NV⁻ in diamond, 3.55% ¹³C | Our DFT code (PBE, 216 sites) and PyCCE | ¹³C isotropic hyperfine constant a at the C1 site 119 MHz | number of nuclear quantum memories per colour centre 1.25 | inhomogeneous dephasing time T_2* 0.432 µs
NV defect (q = −1) in 3C-SiC with strain components of +0.5%, +0.5% and 0% and isotopic fractions of 2.4% carbon-13 and 4.7% silicon-29 | VASP (PBE) and PyCCE | ¹³C isotropic hyperfine constant a at the C1 site 39.8 MHz | number of nuclear quantum memories per colour centre 0.700 | inhomogeneous dephasing time T_2* 1.74 µs | Hahn-echo decay time 1.19 ms